DFT results

| Formula | System | Method | Remark | Harmonic wavenumber [cm-1] |
|---|---|---|---|---|
| low-cristobalite SiO2(101) (single-silanol coverage: 4.9 nm⁻²) | loss peak (mostly the O-H stretch of OH bonded to Hf; the lower in wavenumber of 2 such) in the infrared difference spectrum (after less before, reacting groups only, field normal to the surface, 20 cm-1 line width) of the step Hf-O-H* + AlMe3 → Hf-O-AlMe2* + CH4 (earlier: HfCl4 binds at O-H and loses Cl as HCl, then H2O replaces the grafted group's Cl with OH, releasing HCl (three times)), cell covering 1.6 square nanometres | r2SCAN+rVV10 | such values missed their lab check in r2SCAN+rVV10; the product may have lower forms | 3807 |